DFT results

We ran r2SCAN on a vanadium dopant on a molybdenum site in niobium molybdenum aluminum carbide (NbMoAlC) (space group P6_3mc, No. 186) (1 of 8 replaced) and found that its N(E) within ~0.4 eV of EF is 0.428 states/eV per atom.
When tantalum niobium molybdenum carbide (TaNb2MoC2) (space group P3m1, No. 156) is calculated with r²SCAN+SOC, the N(E) within ~0.4 eV of EF is 0.355 states/eV per atom.
When a Ru_Ir center in V-Ir compound VIr3 (space group Pm-3m, No. 221) (1 of 24 replaced) is calculated with HSE06, the N(E) within ~0.4 eV of EF is 0.359 states/eV per atom.
We ran SCAN+rVV10 on a Mo_Ir center (site 2 of 2) in Ta-Ir compound TaIr (space group Pmma, No. 51) (1 of 12 replaced) (remark: doubtful: the cell, or its vacuum, may be too small for this result) and found that its N(E) within ~0.4 eV of EF is 0.671 states/eV per atom.
We ran PBEsol on a neutral Nb-on-Zr antisite in ZrNb5N6 (space group R32) (48-atom cell) and found that its N(E) within ~0.4 eV of EF is 0.279 states/eV per atom.
When zirconium iron germanide (Zr2Fe3Ge) (space group P6_3/mmc, No. 194) is calculated with MS-B86bl, the N(E) within ~0.4 eV of EF is 0.530 states/eV per atom, the spin polarisation in the vicinity of the Fermi level is -7.82 % and the maximum spin magnetic moment on a single atom is 1.943 μB.
We ran r²SCAN+SOC on MgIn4Ga4 (space group I4/mmm) and found that its N(E) within ~0.4 eV of EF is 0.380 states/eV per atom.
We ran r²SCAN+D3(BJ) on a Sb_Ta center (site 3 of 4) in tantalum molybdenum selenide (Ta4MoSe10) (space group Cm, No. 8) (1 of 12 replaced) and found that its N(E) within ~0.4 eV of EF is 0.464 states/eV per atom.
We ran r2SCAN on Cl substituting for B in Mg2Rh5GaB2 (space group P4/mbm) (1 in 8) and found that its N(E) within ~0.4 eV of EF is 0.287 states/eV per atom.
When Ni substituting for Pd (13-fold site) in Pd2Bi (space group P-62m) (1 in 18) is calculated with HSE06, the N(E) within ~0.4 eV of EF is 0.410 states/eV per atom.
We ran PBEsol on a C_N center in In2Ga2NSb3 (space group C2, No. 5) (1 of 4 replaced) and found that its N(E) within ~0.4 eV of EF is 0.298 states/eV per atom.
When a neutral Va_Ir center in Zr-Ir-Co compound ZrIrCo4 (space group F-43m, No. 216) (24-atom simulation cell) is calculated with HSE06, the N(E) within ~0.4 eV of EF is 0.377 states/eV per atom, the spin polarisation in the vicinity of the Fermi level is 5.11 %, the cell spin magnetic moment is 28.52 μB and the maximum spin magnetic moment on a single atom is 2.035 μB.
When a Si_Al center (site 1 of 2) in ordered W1.5Mo1.5Al (space group Pmm2, No. 25) (1 of 8 replaced) is calculated with PBEsol, the N(E) within ~0.4 eV of EF is 0.427 states/eV per atom.
We ran LDA (VWN) on the Co-Pt-Zn compound Co4Pt5Zn (space group P4/mmm, No. 123) and found that its N(E) within ~0.4 eV of EF is 1.095 states/eV per atom, its spin polarisation in the vicinity of the Fermi level is -51.16 % and its maximum spin magnetic moment on a single atom is 1.845 μB.
We ran r2SCAN on a neutral Va_Zn center (next to 2 Ni and 9 Zn) in Ni-Zn compound NiZn6 (space group Cmcm, No. 63) (28-atom simulation cell) and found that its N(E) within ~0.4 eV of EF is 0.298 states/eV per atom.
We ran EV93 on lanthanum indium telluride (La5InTe4) (space group I4/m, No. 87) and found that its N(E) within ~0.4 eV of EF is 0.571 states/eV per atom.
When a Ni_Rh center in cubic Laves phase PuRh2 (1 of 16 replaced) is calculated with LDA, the N(E) within ~0.4 eV of EF is 2.186 states/eV per atom, the spin polarisation in the vicinity of the Fermi level is 73.61 %, the cell spin magnetic moment is 38.16 μB and the maximum spin magnetic moment on a single atom is 4.699 μB.
We ran r2SCAN on ordered Sr0.5Ca0.5MgHg2Al2 (space group C2/m, No. 12) and found that its N(E) within ~0.4 eV of EF is 0.339 states/eV per atom and its enthalpy of mixing ΔH_mix from the P-3m1 end members CaMgHg2Al2 and SrMgHg2Al2 is 5.591 meV/atom.
When the Ag-Cu compound Ag5Cu3 (space group R-3m, No. 166) is calculated with r2SCAN, the N(E) within ~0.4 eV of EF is 0.287 states/eV per atom.
When the Ca-Pt-Pd compound Ca4Pt2Pd (space group R-3m, No. 166) is calculated with r2SCAN, the N(E) within ~0.4 eV of EF is 0.306 states/eV per atom, the Hill shear modulus is 25.86 GPa, the VRH Young's modulus is 67.39 GPa, the elastic stiffness constant C11 is 90.12 GPa, the elastic stiffness constant C12 is 41.75 GPa and the elastic stiffness constant C13 is 41.35 GPa.
We ran r2SCAN on a neutral Va_Hf center (5-fold site) in Hf-Pt compound Hf5Pt3 (space group P6_3/mcm, No. 193) (32-atom simulation cell) and found that its N(E) within ~0.4 eV of EF is 0.818 states/eV per atom.
We ran LDA on Sr4CaB3PN5 (space group Pm, No. 6) (middle dopant pair) and found that its N(E) within ~0.4 eV of EF is 0.065 states/eV per atom.
We ran HSE06 on a Pb_Al center in Zr-Zn-Al compound Zr2ZnAl (space group I4/mmm, No. 139) (1 of 8 replaced) and found that its N(E) within ~0.4 eV of EF is 0.602 states/eV per atom.
When a neutral Va_Al center in Mg-Ga-Al compound MgGa6Al (space group P4/mmm, No. 123) (32-atom simulation cell) is calculated with HSE06, the N(E) within ~0.4 eV of EF is 0.326 states/eV per atom.
We ran MS-PBEl on a neutral Ag_i center in Sr-Ag-In-Sn compound SrAgIn2Sn (space group I4mm, No. 107) (25-atom simulation cell) and found that its N(E) within ~0.4 eV of EF is 0.272 states/eV per atom.
When a Cd_Mg center in ordered CaMg0.5Zn1.5 (space group P6_3/mmc, No. 194) (1 of 6 replaced) is calculated with r2SCAN, the N(E) within ~0.4 eV of EF is 0.494 states/eV per atom.
We ran r2SCAN on the Y-Ag-Bi compound YAg9Bi2 (space group P-1, No. 2) and found that its N(E) within ~0.4 eV of EF is 0.412 states/eV per atom.
When N substituting for O in Ra2ScPtO6 (space group Fm-3m) (1 in 24) is calculated with PBEsol, the N(E) within ~0.4 eV of EF is 0.520 states/eV per atom.
We ran r2SCAN on a neutral Cu_Ni center (site 1 of 4) in Cr-Ni-Cu compound CrNi9Cu2 (space group P4/mmm, No. 123) (48-atom simulation cell) and found that its N(E) within ~0.4 eV of EF is 1.042 states/eV per atom, its spin polarisation in the vicinity of the Fermi level is -33.98 %, its cell spin magnetic moment is 25.78 μB and its maximum spin magnetic moment on a single atom is 2.347 μB.
We ran HSE06 on a neutral Va_Pd center in V-Mo-Pd compound V3Mo2Pd (space group P4/mmm, No. 123) (24-atom simulation cell) and found that its N(E) within ~0.4 eV of EF is 0.599 states/eV per atom.
When a neutral Va_Ag center (5-fold site) in Sr-Ag-In-Sn compound Sr2Ag3In4Sn (space group P-4m2, No. 115) (30-atom simulation cell) is calculated with PBEsol, the N(E) within ~0.4 eV of EF is 0.438 states/eV per atom.
We ran HSE06 on the Sc-Ru compound Sc6Ru5 (space group Immm, No. 71) and found that its N(E) within ~0.4 eV of EF is 0.423 states/eV per atom.